hydroxylated monoclinic HfO₂(-111) surface (2.3 terminal OH/nm², 2.3 bridging OH/nm²), Hf atom (in H2HfO2; bonded to 2 O, and to 2 O of the surface) of the adsorbed product of the step O-H* + O-Hf(OH)3* → (O)2Hf(OH)2* + H2O (earlier: HfCl4 binds at O-H and loses Cl as HCl, then H2O replaces the grafted group's Cl with OH, releasing HCl (three times)), coverage 0.76 per nm²; r²SCAN+rVV10 (remark: the product may have lower forms); smallest bond length d(Hf–O): 1.93 angstrom; length of the longest hafnium–oxygen bond: 2.04 angstrom; shortest Hf(adsorbate)–O(surface) bond length: 1.89 angstrom; Hf-O bond length to surface (max): 1.93 angstrom; z − z(top heavy atom of the adsorbate-free surface): 0.8 angstrom